{"formula": "Al(C2H5)2(a) → Al(C2H5)(a) + C2H5(a) at the Al-terminated Ni2Al3(10-11) surface", "xc": "r²SCAN+rVV10//rev-vdW-DF2", "remark": "this method puts whole depositions too far uphill", "surface reaction energy ΔE, each adsorbate in its own cell [eV]": -0.60}
{"formula": "*CH3CH2I → *C2H5 + *I on CH2CHCHCH2*-precovered Mo(110), 1.8 CH2CHCHCH2* nm⁻²", "case": "1.12 nm² cell", "xc": "optB88-vdW//rev-vdW-DF2", "remark": "not checked against measurements; the layer has a lower arrangement that the search missed", "surface reaction energy ΔE, each adsorbate in its own cell [eV]": -1.99}
{"formula": "reaction Mo(N(CH3)2)2* → Mo(CH3NCH2)(N(CH3)2)* + H* on Mo/Si-terminated tetragonal MoSi2(110)", "xc": "optB88-vdW//rev-vdW-DF2", "remark": "this method puts whole depositions too far uphill", "surface reaction energy ΔE, each adsorbate in its own cell [eV]": 0.08}
{"formula": "amorphous Al3O3N", "case": "reaction Al-O + H2 → Al-H + H-O of one molecule with one Al-O bond, at one 1.78 Å bond picked for a low product, with the attacked Al bonded to 4 O and 1 N, and the leaving O to 3 Al at angles of 131° and 134° to the bond", "xc": "PBE0-D3(BJ) on r²SCAN+rVV10 geometries", "remark": "the same calculation in r2SCAN+rVV10 missed its lab check on reaction energies; a learned potential made the glass; other bonds change too; the search is unsure in glasses with a metal; the attacked bond doesn't fully break", "reaction energy relative to the gas-phase molecule and the pristine glass (negative = exothermic) [eV]": 0.08}
{"formula": "amorphous Na2Si2O5", "case": "reaction Si-O + HF → Si-F + H-O of one molecule with one Si-O bond, at one 1.57 Å bond picked for a low transition state, with the attacked Si bonded to 4 O, and the leaving O to 1 Si and 3 Na at angles of 99°, 101° and 116° to the bond", "xc": "r²SCAN on r²SCAN+rVV10 geometries", "remark": "the same calculation in r2SCAN+rVV10 missed its lab check on reaction energies; a learned potential made the glass; other bonds change too; the search is unsure in glasses with a metal; the molecule falls apart with no barrier; the attacked bond doesn't fully break", "reaction energy relative to the gas-phase molecule and the pristine glass (negative = exothermic) [eV]": -0.83}
{"formula": "the reaction CH* → C* + H* on Si-terminated tetragonal WSi2(112) precovered with 4.8 Cl per nm²", "case": "1.24 nm² cell", "xc": "RPBE//rev-vdW-DF2", "remark": "not checked against measurements", "surface reaction energy ΔE, each adsorbate in its own cell [eV]": 1.26}
{"formula": "Al(CH3)3Br* + ZrBr3* → Al(CH3)2Br* + Zr(CH3)Br3* on the Al-terminated D023 ZrAl3(110) surface", "xc": "r²SCAN+rVV10//rev-vdW-DF2", "remark": "this method puts whole depositions too far uphill", "surface reaction energy ΔE, each adsorbate in its own cell [eV]": -1.34}
{"formula": "a-GeS2", "case": "reaction Ge-S + HCl → Ge-Cl + H-S of one molecule with one Ge-S bond, at one 2.35 Å bond picked for a low transition state, with the attacked Ge bonded to 2 S, and the leaving S to 2 Ge at an angle of 83° to the bond", "xc": "rev-vdW-DF2 on r²SCAN+rVV10 geometries", "remark": "the same calculation in r2SCAN+rVV10 missed its lab check on reaction energies; a learned potential made the glass; the attacked bond doesn't fully break", "reaction energy relative to the gas-phase molecule and the pristine glass (negative = exothermic) [eV]": -0.68}
{"formula": "H/Si0.5Ge0.5(100)-(2×1) at a coverage of one H on each dimer atom", "case": "etch step (*GeH)(*Si)2SiH + H(g) → (*Si)2SiH2 + *GeH• (H• breaking the Si-Ge dimer bond, from the Si side), at a site with one Si that starts bonded to H at 1.49, Si at 2.35, Si at 2.36 and Ge at 2.46 Å, whose 2.46 Å bond breaks, 1.22 nm² cell", "xc": "HSE06-D3(BJ)//r²SCAN+rVV10", "remark": "not checked against measurements; one random arrangement of the alloy", "reaction energy ΔEr (product relative to isolated reactants) [eV]": -1.42}
{"formula": "β-Si3N4(0001) surface with 6.0 NH2 and 6.0 NH groups per nm²", "case": "etch step (*N)SiF3 + HF(g) → *NH + SiF4(g) (HF breaking the last Si-N back bond; once the site has reacted with 2 HF; the site also has a dative bond), 1.50 nm² cell", "xc": "HSE06-D3(BJ)//r²SCAN+rVV10", "remark": "not checked against measurements; other bonds change too; the by-product is still bonded; the reference surface relaxed to a lower form", "reaction energy from the separated reactants to the adsorbed products, before desorption [eV]": -1.25, "E_des of the gaseous product [eV]": 0.76}
{"formula": "Ge(111), with one H on each top Ge atom", "case": "etch step (*Ge)3GeCl + Cl(g) → (*Ge)2GeCl2 + *Ge• (Cl• breaking the Ge-Ge back bond), 1.25 nm² cell", "xc": "RPBE//r²SCAN+rVV10", "remark": "not checked against measurements; its electronic state is in doubt; without the halogen atom's spin-orbit coupling", "energy change of reaction from isolated reactants to product, best site found [eV]": -0.81}
{"formula": "Si(111), with one Cl on each top Si atom", "case": "etch step (*Si)2SiCl2 → the surface without it + SiCl2(g) (SiCl2 leaving; once the site has reacted with 1 Cl2), 1.15 nm² cell", "xc": "rev-vdW-DF2//r²SCAN+rVV10", "remark": "not checked against measurements; an adsorbed atom starts beneath the surface; includes the strain of a crowded layer; other bonds change too", "ΔE_rxn before desorption of the products [eV]": 0.02}
{"formula": "CF2CCHCCF* dissociating to CCCHCCF2* + F* on Al/Cu-terminated θ-CuAl2(101)", "xc": "RPBE//rev-vdW-DF2", "remark": "not checked against measurements", "surface reaction energy ΔE, each adsorbate in its own cell [eV]": -1.80}
{"formula": "surface reaction Ru(cyclo[CCHCHCHCH])(C2H5)(CO)2_ads → Ru(C2H5)(CO)2_ads + cyclo[CCHCHCHCH]_ads on Ru(10-11)", "xc": "rev-vdW-DF2", "remark": "this method puts whole depositions too far uphill; a ligand is bound by another atom than usual; an adsorbate's ring lies on the surface, and has nearly left its metal", "surface reaction energy ΔE, each adsorbate in its own cell [eV]": 0.03}
{"formula": "surface reaction of acac ligands with adsorbed H2O2 to adsorbed Hacac and OOH on Pt(111)", "case": "Hacac: acetylacetone (enol), acac: acetylacetonate", "xc": "r²SCAN+rVV10//rev-vdW-DF2", "remark": "not checked against measurements", "surface reaction energy ΔE, each adsorbate in its own cell [eV]": -0.17}
{"formula": "La2O3(0001) (hexagonal, bare surface)", "case": "ligand transfer O* + Hhfac → O-H* + hfac*, which hands hfac to a top La atom (originally bonded to 6 O), 1.20 nm² cell", "xc": "ωB97M-V//r²SCAN+rVV10", "remark": "not checked against measurements", "ΔE from the separated reactants to the product [eV]": -2.39}
{"formula": "the reaction CH3CH(CH3)NCHCHNC(CH3)CH3* → CH3CH(CH3)NCHCNC(CH3)CH3* + H* on Ni(111)", "xc": "r²SCAN+rVV10//rev-vdW-DF2", "remark": "not checked against measurements", "surface reaction energy ΔE, each adsorbate in its own cell [eV]": -0.22}
{"formula": "scission of surface-bound COH into surface-bound OH and a carbon adatom on Rh(100)", "xc": "r²SCAN+rVV10//rev-vdW-DF2", "remark": "not checked against measurements", "surface reaction energy ΔE, each adsorbate in its own cell [eV]": -0.61}
{"formula": "clean GaSb(110) surface", "case": "etch step (*Br)(*SbH)GaBr2 → the surface without it + GaBr3(g) (GaBr3 leaving; once the site has reacted with 3 HBr), 1.58 nm² cell", "xc": "r²SCAN+rVV10", "remark": "not checked against measurements", "net reaction energy after product desorption [eV]": 1.47}
{"formula": "otherwise H-covered 3C-SiC(001)-2×1", "case": "reaction SiH3* + H* → SiH2* + H2(g) (elimination from an adsorbed fragment; the group's H leaves with the other site's H) at the two atoms of one dimer (Si-SiH3 and Si-H), 1.52 nm² cell", "xc": "RPBE//r²SCAN+rVV10", "remark": "not checked against measurements", "reaction energy to separated products at the most favourable site found [eV]": 1.62}
{"formula": "bond cleavage in adsorbed AlH(N(CH3)3) yielding the adsorbates AlH and N(CH3)3 on aluminum-terminated NiAl(100)", "xc": "r²SCAN+rVV10//rev-vdW-DF2", "remark": "this method puts whole depositions too far uphill", "surface reaction energy ΔE, each adsorbate in its own cell [eV]": 0.05}
{"formula": "reaction Ti(CH3)Cp2* → Ti(CH3)(Cp)* + (Cp)* on Si-terminated C49-TiSi2(021) (axes a < c < b)", "xc": "optB88-vdW//rev-vdW-DF2", "remark": "this method puts whole depositions too far uphill", "surface reaction energy ΔE, each adsorbate in its own cell [eV]": -0.58}
{"formula": "conversion of surface-bound cyclo[C(CH2)CHCHCHCH] to cyclo[C(CH)CHCHCHCH] by O adatoms, with OH* as co-product, on Ir(100)", "xc": "RPBE//rev-vdW-DF2", "remark": "not checked against measurements", "surface reaction energy ΔE, each adsorbate in its own cell [eV]": 0.17}
{"formula": "the reaction CoCl2* → CoCl* + Cl* on Co/Si-terminated CoSi(100) precovered with 20.5 Co per nm²", "case": "1.17 nm² cell", "xc": "optB88-vdW//rev-vdW-DF2", "remark": "this method puts whole depositions too far uphill; it may split as it lands", "surface reaction energy ΔE, each adsorbate in its own cell [eV]": -0.07}